{"compound": "α-cristobalite SiO2(101) with 4.9 single Si-OH groups per nm²", "system": "reaction O-H* + SiCl4 → O-SiCl3* + HCl (first ligand exchange), 1.63 nm² supercell", "method": "r²SCAN+rVV10", "Si-O internuclear distance across the new bond in the optimized product structure [Å]": 1.59}